Computed values

## solid Hg(C12H28NP2Se2)2 (C12H28NP2Se2 has SMILES CC(C)P(=[Se])(N=P([Se-])(C(C)C)C(C)C)C(C)C), molecular solid crystallizing in P-1, primitive cell containing 2 formula units
rev-vdW-DF2 results
mean r(Hg–Se): 2.694 Å
nearest H–H distance between neighbouring molecules: 2.14 Å
nearest C–C distance between neighbouring molecules: 3.30 Å
shortest non-bonded Se...H distance between molecules: 2.83 Å